DFT results

## ZnCaAsI (R$\bar{3}$m, #166)
rVV10 results
atomic volume: 28.0 A^3/atom

## Cd3Zn3S2Te4 (Cm), +1% biaxial strain in the (001) plane
PBEsol results
remark: without LO-TO splitting
maximum zone-center phonon frequency (no LO-TO splitting): 274 cm-1

## ZnCu$_{3}$La$_{4}$ (P4/mmm, #123), pressurized to 8 GPa
MS-PBEl results
mean density of states in a window of roughly ±0.2 eV centred on E$_{F}$: 0.964 states/eV per atom

## ordered Sn$_{0.125}$Si$_{0.875}$ (R3m, #160)
SevenNet-0 (machine-learned potential) results
atomic volume: 21.8 A^3/atom

## ZrGa2Ge (I4/mmm)
PBEsol results
lowest zone-centre optic mode frequency (negative when imaginary): 62.65 cm-1
phonon contribution to the basal-plane electrical resistivity at 300 K: 28.49 μΩ·cm
ρ$_{ph}$(300 K) along c: 26.41 μΩ·cm
total EPC strength λ: 0.726
300 K electron mean free path: 4.142 nm

## InCuNb$_{4}$ (I422, #97)
r2SCAN results
lowest zone-centre optic mode frequency (negative when imaginary): 67.33 cm-1

## purple plague (Al$_{2}$Au) (Fm$\bar{3}$m, #225), -1.2% equibiaxial strain in (001)
SevenNet-l3i5 (machine-learned potential) results
lowest zone-centre optic mode frequency (negative when imaginary): 194.2 cm-1

## AlPTeSe$_{3}$ (P1, #1)
MACE-MPA-0+D3(BJ) (machine-learned potential) results
lowest zone-centre optic mode frequency (negative when imaginary): 55.00 cm-1

## Sc4SbTe4 (C2/m)
PBEsol results
calculated band gap: 0.00 eV

## HgInSbS (Cm)
PBEsol results
atomic volume: 30.2 A^3/atom

## KCs$_{2}$Cl$_{3}$ (P$\bar{3}$m1, #164)
PBEsol results
remark: without LO-TO splitting
maximum zone-center phonon frequency (no LO-TO splitting): 160 cm-1

## Hf$_{2}$O (P$\bar{3}$m1, #164)
r2SCAN results
mean density of states in a window of roughly ±0.2 eV centred on E$_{F}$: 0.214 states/eV per atom
mean carrier speed at the Fermi energy: 7.049 10⁵ m/s
direction-averaged Drude plasma frequency: 4.370 eV
in-plane Drude plasma frequency: 3.737 eV
intraband plasma frequency ω$_{p}$ (E ∥ c): 5.419 eV
orientationally averaged ρλ figure of merit: 18.83 10⁻¹⁶ Ω m²

## In$_{2}$Te (Cmcm, #63), -2% equibiaxial strain in (100)
vdW-DF-cx results
mean density of states in a window of roughly ±0.2 eV centred on E$_{F}$: 0.381 states/eV per atom
elastic strain energy: 3.775 meV/atom
mean in-plane normal stress in the tension-positive convention: -1.070 GPa

## Zr$_{2}$HfN (C2, #5), under uniaxial strain of +1% in the [100] direction
MACE-MPA-0 (machine-learned potential) results
atomic volume: 18.0 A^3/atom

## CaZn2AlSi (I-4m2)
PBEsol results
atomic volume: 17.8 A^3/atom

## Ta$_{2}$SrBa$_{3}$Se$_{9}$ (P$\bar{3}$m1, #164)
r2SCAN+D3(BJ)-ATM results
formation energy from the elements: -1.57 eV/atom

## FrBe2BO3F2 (R32), -2% biaxial strain in the (0001) plane
HSE06 results
calculated band gap: 7.15 eV

## Al$_{3}$AuSc$_{2}$ (R$\bar{3}$m, #166)
r2SCAN results
atomic volume: 17.9 A^3/atom

## K2CuBr (Cmcm)
PBEsol results
lowest zone-centre optic mode frequency (negative when imaginary): 22.61 cm-1

## ordered Mg$_{0.75}$Zn$_{0.25}$S (P4/mmm, #123)
r2SCAN results
calculated minimum vertical band gap: 2.199 eV

## TaSe$_{2}$ (R$\bar{3}$m, #166), [1$\bar{1}$00]–[11$\bar{2}$0] shear strain: +1.12%
HSE06+D3(BJ) results
remark: without LO-TO splitting
maximum zone-center phonon frequency (no LO-TO splitting): 290 cm-1

## Ni$_{3}$Pd$_{2}$CrP$_{3}$ (Amm2, #38)
HSEsol results
atomic volume: 11.8 A^3/atom

## Ir$_{5}$Ta$_{3}$ (Amm2, #38), pressurized to 12 GPa
PBEsol results
lowest zone-centre optic mode frequency (negative when imaginary): 95.04 cm-1

## AgCu2 (P63/mmc)
PBEsol results
bulk modulus K: 145 GPa